Simulation summary

| Crystal | Case | Functional | Remark | Transition-state energy relative to the neutral site plus a free H atom [eV] | FS energy w.r.t. neutral site + H atom at infinite separation [eV] |
|---|---|---|---|---|---|
| V_O near the SiO₂/polar-face 4H-SiC interface (model 4) | 3.3 Å into the amorphous SiO2 from interface 1, the Si face, (0001), of 4H-SiC against SiO2, total charge 0, reaction: Si-Si + a free H atom → Si• + H-Si, or a bridge of H | HSE06 hybrid DFT | one path at one site in one model; may include a change elsewhere in the stack; not checked against measurements | 0.06 | -2.20 |